Calculated properties

| Compound | Space group | Case | Functional | Remark | Result |
|---|---|---|---|---|---|
| SnS | Pnma | (010) surface, 4.0 Å film | GGA-PBEsol | - | mean NN distance 2.551 Å; extent of the slab's atomic coordinates along the surface normal 1.945 Å; smallest interatomic separation 2.551 Å |
| Sn2Pb3Si3 | P3m1 | (11-20) surface, 6.6 Å film | GGA-PBE | - | N(E) within ~0.2 eV of E<sub>F</sub> 0.274 states/eV per atom |
| NaLaOSe | R3m, No. 160 | neutral interstitial Cu (Cu<sub>i</sub>), 28-atom supercell, elemental reference states | LDA | doubtful: it includes the strain energy of another functional's geometry | formation enthalpy 2.0 eV |
| Cd3SeTe2 | Imm2 | (010) surface, 20.2 Å film | GGA-PBEsol | - | surface energy 0.3 J/m^2 |